DFT results

| Crystal | Space group | System | Theory | Remark | Result |
|---|---|---|---|---|---|
| TlAgCdS2 | P2/c | - | r2SCAN | - | polycrystalline transverse sound velocity 1.121 km/s; Debye temperature derived from elastic moduli 126.7 K |
| Ni7Si | P-6m2 | - | LDA | - | C13 167.6 GPa; C33 436.9 GPa; C44 67.04 GPa; largest local magnetic moment (spin contribution) 0.407 μ_B; MAE per atom (> 0 for easy axis) -0.006 meV per atom; magnetocrystalline anisotropy energy density (positive for an easy axis) -0.101 MJ/m³ |
| Ba2UCrO6 | P4/mmm | P4/mmm order with 67% unlike pairs | HSE06 | - | magnetization M 0.40 μB/atom |
| Sc2SbPO6 | R3m | - | PBEsol | - | low-frequency dielectric constant 11.5 |
| C2H6Zn | P21/c | - | LDA | - | electron band mass 1.18 m₀ |
| CuIn5 | P4/mmm | -4.5% biaxial strain in the (100) plane, other dimensions held | vdW-DF3-opt1 | - | electronic density of states near the Fermi level (within about 0.2 eV) 0.428 states/eV per atom; strain energy E_s 38.16 meV per atom; mean in-plane stress (negative in compression) -6.068 GPa |
| Ca3PClBr2 | P4/mmm | on the lattice of Ca3AsClBr2 | r2SCAN | - | theoretical direct gap E_g,dir 2.080 eV |
| Ti3Cu2AgS8 | R-3m | - | r2SCAN+SOC | - | electronic density of states near the Fermi level (within about 0.4 eV) 0.370 states/eV per atom |
| Pd6CoAl2 | Fmmm | -2% biaxial strain in the (001) plane | PET-OMat-S (machine-learned potential) | - | mean atomic volume 14.2 Å³ per atom |
| Mn4Sb2AsP | P-3m1 | - | SevenNet-0 (machine-learned potential) | - | C44 38.46 GPa; Poisson's ratio ν_H in the Hill approximation 0.351; aggregate compressional wave velocity V_P 3.885 km/s; polycrystalline transverse sound velocity 1.861 km/s; Debye temperature derived from elastic moduli 246.3 K |
| NiAl2 | C2/m | +0.75% biaxial strain in the (100) plane | r2SCAN | - | mean atomic volume 13.4 Å³ per atom |
| Be2Zn3S3Te2 | R3m | +3.6% shear strain between [0001] and [1-100] | PBEsol | - | hole effective mass m_h* harmonically averaged over directions 0.286 m₀; strain energy E_s 2.266 meV per atom; shearing stress 0.987 GPa |
| Y4CuAuZn2 | Pmm2 | on the lattice of Y4CdAuZn2 | HSE06 | - | electronic density of states near the Fermi level (within about 0.2 eV) 0.512 states/eV per atom |
| SnTe3 | Cmcm | - | BEEF-vdW | - | electronic density of states near the Fermi level (within about 0.2 eV) 0.618 states/eV per atom; total energy with respect to the P4/nmm structure 20.58 meV per atom |
| AuCuIn2Pb4 | P3m1 | on the lattice of AuCuIn2Sn4 | LDA | doubtful | electronic density of states near the Fermi level (within about 0.2 eV) 0.368 states/eV per atom |
| Ta2MnRu3 | P4/mmm | - | PET-OMat-S (machine-learned potential) | - | B_0 215 GPa |
| TiTaNiAl5 | P4/mmm | - | PBEsol | - | magnetization M 0.12 μB/atom |
| Ni2TiO4 | Fd-3m | - | optB88-vdW | - | magnetization M 0.57 μB/atom |
| Ca2CoZnO6 | C2/m | - | PBEsol | - | E_f -1.77 eV atom⁻¹ |
| Rh3NiAl6 | Amm2 | at 4 GPa | HSE06 | - | electronic density of states near the Fermi level (within about 0.2 eV) 0.343 states/eV per atom |
| NbAg | P4/mmm | - | r2SCAN | - | reflectance (589 nm) 60.98 %; n at 589 nm 2.289; Im(ñ) at 589 nm 3.556; n at 193 nm 1.303; Im(ñ) at 193 nm 1.985 |
| Ga2Al4N3As3 | P3m1 | -1.6% uniaxial strain along [1-100] | PET-OMAD-S (machine-learned potential) | - | mean atomic volume 16.1 Å³ per atom |
| Co3Au3In2 | Pm | - | PBEsol | - | E_f 0.13 eV atom⁻¹ |
| Ni2InSn3 | Pn-3m | - | BEEF-vdW | doubtful: it includes the strain energy of another functional's geometry | E_f -0.14 eV atom⁻¹ |